Calculated properties

Within r²SCAN+U+rVV10, PbMn$_4$O$_9$ in C2/m, No. 12 is found to have a ρ of 5.13 g/cm3 and a decomposition energy (negative if stable) of 45 meV/atom.
Within r²SCAN, BaNb$_{16}$V$_9$Cr$_{12}$Si$_8$ in P-6m2, No. 187 is found to have a heat of formation of -0.25 eV atom⁻¹.
A (001)-oriented surface of Na$_2$GaF$_5$ in Cmcm, No. 63 was studied in r²SCAN, where its surface energy γ equals 0.32 J m⁻².
MnGaN2 in Pna21 was studied in r²SCAN, where its average volume per atom equals 11.5 A^3/atom.
Within r²SCAN, B3AsO6 in Pa-3 is found to have a net spin moment of 0.00 Bohr magnetons per atom.
Mn$_2$TiO$_5$ in C2/c, No. 15 was studied in HSE, where its calculated band gap equals 2.15 eV.
The (0001) surface of Zr3C2 in P-3m1 was studied in r²SCAN+rVV10, where its workfunction equals 3.70 eV.
A (110)-oriented surface of Heusler Pd$_2$TiSn in Fm-3m, No. 225 was studied in r²SCAN, where its workfunction equals 4.43 eV.
Li$_4$CaO in P3m1, No. 156 was studied in r²SCAN, where its shear modulus equals 11 GPa and its Young's modulus equals 29 GPa.
A H interstitial in HgSn$_{15}$S$_{16}$ in Cmc2$_1$, No. 36 was studied in r²SCAN+rVV10, against HSE06's band edges, where its depth of the donor charge transition level from the CBM equals 0.93 eV, its acceptor level above the VBM equals 0.36 eV, its trap depth of the deepest defect level, relative to the nearest band edge equals 0.36 eV and its E$_f$(H_i⁺, E$_F$ = E$_{VBM}$) equals 0.63 eV.
Within r²SCAN, Ti$_2$Ru$_2$Pt$_2$Al in I4/mmm, No. 139 is found to have an average volume per atom of 14.6 A^3/atom.
Within r²SCAN+rVV10, a (10-11)-oriented surface of Rh$_2$Bi in P6$_3$/mmc, No. 194 (remark: perhaps lowered by a distortion) is found to have a surface energy γ of 1.31 J m⁻².